DFT results

When SiO2 (space group Ibam, #72) is calculated with r2SCAN meta-GGA, the energy separation between the two highest valence bands is 0.00 eV.
We ran r2SCAN meta-GGA on BaPd2O3 (space group I4_1/amd, #141) and found that its energy separation between the two highest valence bands is 0.00 eV.
When NaTlCaO3 (space group P2_1/m, #11) is calculated with r2SCAN meta-GGA, the energy separation between the two highest valence bands is 0.16 eV.
When YScGeO5 (space group C2/c, #15) is calculated with r2SCAN meta-GGA, the energy separation between the two highest valence bands is 0.12 eV.
We ran r²SCAN+rVV10 on C6H4CdN2O4S3 (space group P2_12_12_1, #19) and found that its energy separation between the two highest valence bands is 0.00 eV.
When Tl3CeCl7 (space group Cm) is calculated with r²SCAN+rVV10, the energy separation between the two highest valence bands is 0.00 eV.
We ran r²SCAN+rVV10 on Cs3P7 (space group P4_1, #76) and found that its energy separation between the two highest valence bands is 0.00 eV.
When C9H18N4O6 (space group P1) is calculated with r²SCAN+rVV10, the energy separation between the two highest valence bands is 0.06 eV.